C₅Zr₆ (#12), neutral C vacancy (VC) | r2SCAN meta-GGA | energy to create a vacancy of the most electronegative constituent: 1.99 eV | net moment change per monovacancy (ΔM_vac): 0.00 μ_B
IrSeSn (#14), neutral Se vacancy (VSe) | r2SCAN+rVV10 | energy to create a vacancy of the most electronegative constituent: 3.71 eV | net moment change per monovacancy (ΔM_vac): 0.00 μ_B
orthorhombic La₂O₅Ti, neutral O vacancy (VO) | HSE06 hybrid DFT | energy to create a vacancy of the most electronegative constituent: 5.65 eV | net moment change per monovacancy (ΔM_vac): 0.00 μ_B
HfZr4N (C2/c), neutral N vacancy | r2SCAN meta-GGA | energy to create a vacancy of the most electronegative constituent: 4.03 eV | net moment change per monovacancy (ΔM_vac): 0.00 μ_B
CsCl-type CoZr, neutral Co vacancy (VCo) | r2SCAN meta-GGA | energy to create a vacancy of the most electronegative constituent: 1.63 eV | net moment change per monovacancy (ΔM_vac): -2.45 μ_B